LDA gives IrRhCuSi [F-43m] an average DOS within approximately ±0.4 eV of the Fermi level of 0.427 states/eV per atom. r²SCAN+SOC predicts that the point defect P_Ru⁰ (4-fold site) in ZrRu6P4 [P-6m2] (supercell size: 33 atoms, reference: pure elements) (remark: doubtful: it includes the strain energy of another functional's geometry) has a formation energy E_f of 3.09 eV.